Computed values

Within a mean-field microkinetic model on rev-vdW-DF2 (worse than guessing on published processes), thermal ALD of Ni₂Si on Ni-terminated δ-Ni₂Si(100) (b < a < c setting) using a Ni(CO)₄/Si₂Cl₆/H₂ pulse sequence (doses: 10 Pa for 2 s then 100 Pa for 10 s then 100 Pa for 10 s, with 5 s purges) (remark: this model missed its lab check; growth from the precursor alone may be false; the model has no sink for the precursor's carbon, so any that stays limits growth; unlimited, CVD-like growth from an endless supply of gas, off the film's composition, with solid C favoured) is found to have a net GPC (Ni, 400 °C) of 160000 atoms/nm² and a net GPC (Si, 400 °C) of 2.2 atoms/nm².
the gas-phase dissociation GaMe2(PH3)⁻ → GaMe(PH3)⁻ + CH3 was studied in ωB97M-V//ωB97X-D3(BJ) (remark: not checked against measurements; a structure keeps a stray imaginary mode), where its 0 K dissociation energy equals 2.49 eV.
Within DFT (r2SCAN), O at a vacancy trap site in V (vanadium) (Im-3m, #229) (O coordinated by 5 V) (remark: run without spin, though r2SCAN would give the crystal moments) is found to have a nearest O–V separation of 1.95 Å and an off-centre distance of oxygen from the closest ideal vanadium site (vacated) of 1.46 Å.
TiP-type hafnium phosphide (after r2SCAN structural relaxation) was studied in LAK + Boltzmann transport with a constant relaxation time (remark: the same calculation in r2SCAN missed its lab check on Hall coefficients for a constant mean free path), where its 295 K ordinary Hall coeff. (low field, B along a, − for electrons, + for holes) equals -17.9 ×10⁻¹⁰ m³/C, its low-field ordinary Hall coefficient RH at 295 K for B ∥ c equals -5.92 ×10⁻¹⁰ m³/C and its ordinary RH at 295 K (low-field limit, directional average, negative if electron-like) equals -13.9 ×10⁻¹⁰ m³/C.
an isolated pair of neutral N and Co atoms (lowest electronic state found, relative to the separate atoms) was studied in scalar-relativistic PBE0 (remark: not checked against measurements), where its interaction energy at a separation of 0.125 Å equals 9225.4 eV, its interaction energy at a separation of 0.15 Å equals 6690.1 eV, its interaction energy at a separation of 0.2 Å equals 3801.5 eV, its interaction energy at a separation of 0.25 Å equals 2339.8 eV, its interaction energy at a separation of 0.3 Å equals 1541.3 eV and its interaction energy at a separation of 0.35 Å equals 1070.2 eV.
a Rh monomer on bare TiC(100) was studied in transition-state theory on rev-vdW-DF2 with r²SCAN+rVV10's prefactor (remark: the same calculation in r2SCAN+rVV10 missed its lab check on barriers), where its jump rate per path along the easiest diffusion direction at 25 °C equals 1.1e+09 s⁻¹, its jump rate per path along the easiest diffusion direction at 100 °C equals 5.6e+09 s⁻¹, its jump rate per path along the easiest diffusion direction at 250 °C equals 3.7e+10 s⁻¹ and its jump rate per path along the easiest diffusion direction at 400 °C equals 1.1e+11 s⁻¹.
three-coordinated Si defect (2 × N, 1 × O neighbors) near the interface of Si(001) with Si₂N₂O (3.5 Å into the amorphous Si2N2O from interface 1, total charge +1, reaction: among the atoms of Si-H + H on an anion, a step that breaks O-H and forms H-H) was studied in HISS + transition-state theory with a kT/h prefactor (remark: one path at one site in one model; a more direct path may be much lower; the H2 is bound to the site; not checked against measurements), where its decadic logarithm of the forward rate constant in 1/s, corrected for zero-point energy, at 125 °C equals 4.6 and its decadic logarithm of the forward rate constant in 1/s, corrected for zero-point energy, at 400 °C equals 8.2.
Within HSE06-D3(BJ)//r²SCAN+rVV10 with a ωB97M-V cluster correction, the etch step (*O)3Si(OH) + H2O(g) → (*O)2Si(OH)2 + *OH (H2O breaking the Si-O back bond, with a neighbouring group of the surface as the proton's relay) on amorphous SiO₂ with a surface OH density of 4.1 nm⁻² (initial coordination shell of the reacting Si: 4 O at 1.59, 1.62, 1.64 and 1.65 Å, scissile bond 1.65 Å, supercell area 1.45 nm²) (remark: r2SCAN+rVV10 missed its lab check on barriers; a higher saddle may lie on the way; one patch of a glass that a learned potential made; one site of one small amorphous model; the surface is metastable, as it has a lower form) is found to have a forward barrier from the adsorbed state of 1.65 eV, a TS energy relative to isolated reactants of 1.01 eV and an Ea,rev of 1.71 eV.
A surface O atom (bonded to H and 2 Al, and to Zr of the adsorbate; donating an H bond to O; 0.1 Å above the adsorbate-free surface's top heavy atom; one of 2 alike) beside the adsorbed product of the step O-H* + Zr(NMe2)4 → O-Zr(NMe2)3* + HNMe2 on hydroxylated α-Al₂O₃(0001) slab carrying 15.3 bridging OH groups per square nanometer of surface (at a coverage of 0.73/nm²) was studied in r²SCAN on r²SCAN+rVV10 geometries (remark: the product may have lower forms), where its ground-state QTAIM charge of O equals -1.48 e and its Bader charge on O in the core-hole state, including the charge of the hole equals -0.91 e.
The reaction HF(g) → HF(surface, split or whole) on initially bare C-type (bixbyite) Y₂O₃(111) after HF adsorption to a surface coverage of 0.5 per square nanometer (periodic surface cell, 1.94 nm² in area) was studied in HSE06//r²SCAN+rVV10 (remark: not checked against measurements), where its ΔEr averaged over coverage from 0 to this value equals -2.79 eV.
Ge–Cl bond scission in Ge(OH)₃-Cl by F⁻(aq) (explicit solvation by 3 further H2O, 1 mol dm⁻³ etchant, by an associative mechanism) was studied in LC-ωPBE-D3(BJ)/SMD//B3LYP-D4 (remark: this method missed its lab check; the change with temperature is unreliable), where its base-10 logarithm of the per-bond Eyring rate in s⁻¹ at 80 °C and an etchant concentration of 1 mol L⁻¹ equals 6.6.
Within RPBE//rev-vdW-DF2, the reaction cyclo[C(CH2CH3)(SiI)CHCHCHCH]* → cyclo[C(CH2CH3)(Si)CHCHCHCH]* + I* on Si-terminated CoSi2(111) (remark: not checked against measurements) is found to have a reaction energy for separately adsorbed reactants and products of -0.92 eV.
An O atom (neighbours Ga at 1.84 Å (which has 4 O), Ga at 1.92 Å (6 O), In at 2.14 Å (6 O); 2.31 Å from the defect) at interstitial H (charge 0; as H on metal; nearest metals Ga at 2.2 Å, In at 2.8 Å, Ga at 2.8 Å, Ga at 3.0 Å and Ga at 3.1 Å) in indium gallium oxide (amorphous, 1 In per 5 Ga) was studied in DFT (r2SCAN) (remark: a learned potential made the glass; the structure isn't a minimum in HSE06; this form is never the stable one in HSE06), where its A_iso(¹⁷O) equals -31.0 MHz, its smallest-magnitude principal component of the oxygen-17 hyperfine interaction equals -21.0 MHz, its ¹⁷O hyperfine principal value (intermediate in magnitude) equals -21.0 MHz and its largest-magnitude ¹⁷O A-tensor principal component equals -50.9 MHz.
Within HISS, near-interface oxygen vacancy in a-HfO₂/a-InGaZnO₄ (6.3 Å from interface 1 in a-InGaZnO₄, coordinated by 2 Ga and 1 In) (remark: one site in one model; a nearby site is lower; a lower state of another sort isn't counted; includes a wider rearrangement of the stack; not converged with the cell's size; a lower structure may be missing; the same calculation in HSE06 missed its lab check) is found to have an effective electron correlation energy, U_eff, of the defect in charge state +1 of -1.67 eV.
gaseous Re(OH)2⁺ (cation of: dihydroxorhenium) was studied in ωB97M-V//ωB97X-D3(BJ) (remark: a ground state's spin is unsure), where its ground-state multiplicity equals 3.
a two-atom system of uncharged O and V in free space (state: lowest found, energy reference: free atoms) was studied in scalar-relativistic ωB97M-V (remark: not checked against measurements), where its interaction energy at a separation of 0.9 Å equals 33.76 eV, its interaction energy at a separation of 1 Å equals 17.07 eV, its interaction energy at a separation of 1.1 Å equals 6.918 eV, its interaction energy at a separation of 1.2 Å equals 0.600 eV, its interaction energy at a separation of 1.3 Å equals -3.170 eV and its interaction energy at a separation of 1.4 Å equals -5.187 eV.
A substitutional Te impurity at the P site in zincblende indium phosphide was studied in DD-RSH-CAM (remark: this method missed its lab check), where its most positive stable charge state equals 1 e and its lowest stable charge state equals 0.00 e.
The reaction AsH2* + H* → AsH* + H2(g) (elimination from an adsorbed fragment; the group's H leaves with the other site's H) at two bonded surface atoms (Si-AsH2 and Si-H) on otherwise H-covered Si(110) (1.25 nm² cell) was studied in RPBE//r²SCAN+rVV10 (remark: not checked against measurements; the path's product lies well above the lowest), where its E(separated products) − E(initial state) equals 1.82 eV, its reaction energy (to the adsorbed products, before desorption) equals 1.84 eV and its energy change on desorption of the product molecule (adsorbed → gas) equals -0.03 eV.
A substitutional Cu impurity at the Si site in 4H-silicon carbide (4H, Si(h) site, neutral charge state, 3 unpaired electrons, defect concentration 1×10²⁰ cm⁻³, directionally averaged) was studied in PBEsol (partly with r²SCAN force constants) + T-matrix and Boltzmann transport (remark: the same calculation in r2SCAN missed its lab check; leaves out scattering by the defect's spin or reorientation; from a small supercell, whose images affect the defect strongly), where its κ_lat at 300 K with the defects modeled as pure mass disorder equals 247 W/m-K and its lattice thermal conductivity at 300 K with defect scattering from force-constant changes only equals 269 W/m-K.
Within HISS, F-decorated O vacancy near the interface of amorphous SiO₂ on amorphous InGaZnO₄ (interface model 2) (distance from interface 2 into the amorphous SiO₂: 1.8 Å) (remark: one site in one model; shallow levels aren't counted) is found to have a stable charge state across the a-InGaZnO₄ band gap of 1 e.
Within r²SCAN-D4//ωB97X-D3(BJ), gaseous WO2(OH) (name: hydroxodioxotungsten) (remark: not checked against measurements) is found to have an ionisation energy (vertical) of 9.71 eV, an adiabatic ionization energy (AIE) of 9.05 eV, a vertical EA of 1.77 eV, an adiabatic electron affinity Eea of 1.95 eV and an anion vertical detachment energy of 2.08 eV.
Within DFT (r2SCAN), a Ga atom (bonded to 5 O; to 4 O without the defect; 3.75 Å from the defect) at interstitial H (charge +1; as a hydroxyl; nearest metals Ga at 2.4 Å, Ga at 2.5 Å, Ga at 2.5 Å, Ga at 2.7 Å and Ga at 2.8 Å) in Ga₂O₃ (amorphous) (remark: such values missed their lab check; a learned potential made the glass) is found to have a nuclear quadrupole coupling constant C_Q of ⁷¹Ga of 12.2 MHz and a quadrupolar asymmetry parameter ηQ of 0.48.
an N vacancy in the near-interface region of Si₃N₄ on polar-face GaN (5.1 Å into amorphous Si₃N₄ from interface 1 (Ga face, (0001), of GaN), site bonded to 3 Si, EF at the GaN VBM, relative to N₂ molecules) was studied in hybrid DFT (HSE06) (remark: one site in one model; includes a wider rearrangement of the stack; not checked against measurements), where its formation energy of the defect with charge q = +1 equals -2.98 eV, its formation energy of the defect with charge q = 0 equals -0.52 eV and its formation energy of the defect with charge q = -1 equals 2.34 eV.
A native Zr interstitial in monoclinic zirconia (P2₁/c, #14) (charge +3, spin 1/2, about C1 symmetry, nucleus: Zr with 7 O at 2.03 to 2.38 Å and 1 Zr at 2.57 Å, part of the defect and with the most spin) was studied in DD-PBE0 on HSE06 geometries (remark: hardly checked against measurements for such a metal; much of the isotropic part may be the PAW potential's error; the isotropic part is numerically unsure by about 3 MHz; the orbital term is left out, and may be large; the isotropic part lacks core polarization), where its ⁹¹Zr Fermi contact term A_iso equals 44.3 MHz.